Computed values

Q: What does WC give for Li2AuBi (Cmcm)?
A: The DOS near EF (about ±0.2 eV) is 0.137 states/eV per atom.

Q: What does mBEEF give for CuLaPO (R-3m)?
A: The DOS near EF (about ±0.2 eV) is 0.464 states/eV per atom.

Task: estimate the DFT (PBEsol) result for Li2CaAg2P2 (R-3m) (-0.8% biaxial strain in the (10-10) plane).
Answer: DOS near EF (about ±0.2 eV) 0.130 states/eV per atom, E(ε) − E(0) 0.883 meV/atom and direction-averaged in-plane stress σip (positive for tension) -0.934 GPa

Q: What does r2SCAN meta-GGA give for Rh4Cr3 (I4/mmm) (-1.5% biaxial strain in the (001) plane)?
A: The DOS near EF (about ±0.2 eV) is 0.887 states/eV per atom, the E(ε) − E(0) is 8.408 meV/atom and the direction-averaged in-plane stress σip (positive for tension) is -6.959 GPa.

Task: estimate the r2SCAN meta-GGA result for Ag5Au2 (I4/mmm) (remark: doubtful: the k-mesh, or the interpolation on it, may be too coarse).
Answer: DOS near EF (about ±0.2 eV) 0.223 states/eV per atom

Q: What does r2SCAN meta-GGA give for W2GePt3 (Cm)?
A: The DOS near EF (about ±0.2 eV) is 0.543 states/eV per atom.

Q: What does HSEsol give for Sn4CdS2Te3 (I4/mmm) (on the lattice of PbSn4S2Te3)?
A: The DOS near EF (about ±0.2 eV) is 0.183 states/eV per atom.

Q: What does r2SCAN meta-GGA give for IrNdSb (I41md)?
A: The DOS near EF (about ±0.2 eV) is 0.698 states/eV per atom, the spin polarisation near the Fermi level is 42.39 % and the maximum local spin moment is 2.812 μ_B.

Task: estimate the DFT-LDA result for Mo4WNb2 (Fmm2) (at 6 GPa).
Answer: DOS near EF (about ±0.2 eV) 0.548 states/eV per atom

Task: estimate the OFR2 result for Ru5CoNi2 (I4/mmm) (at 8 GPa).
Answer: DOS near EF (about ±0.2 eV) 1.067 states/eV per atom, spin polarisation near the Fermi level 1.27 % and maximum local spin moment 1.260 μ_B

Task: estimate the rev-vdW-DF2 result for Ge2Ga2Se5 (P-3m1).
Answer: DOS near EF (about ±0.2 eV) 0.183 states/eV per atom

Task: estimate the DFT-LDA result for Ti2Zr2C3 (C2/m) (+3% shear strain between [001] and [010]).
Answer: DOS near EF (about ±0.2 eV) 0.460 states/eV per atom

Task: estimate the DFT-LDA result for MoZrN2 (P4/mmm).
Answer: DOS near EF (about ±0.2 eV) 0.639 states/eV per atom

Q: What does r2SCAN meta-GGA give for HoSH (P-6m2)?
A: The DOS near EF (about ±0.2 eV) is 1.733 states/eV per atom, the avg. Fermi velocity vF is 0.410 10⁵ m/s, the spin polarisation near the Fermi level is -97.67 % and the maximum local spin moment is 3.849 μ_B.

Q: What does BEEF-vdW give for Ag3Hf5 (P4/mmm)?
A: The DOS near EF (about ±0.2 eV) is 0.670 states/eV per atom.

Task: estimate the HSE06 hybrid DFT result for NiPtSe2 (Pnnm).
Answer: DOS near EF (about ±0.2 eV) 0.305 states/eV per atom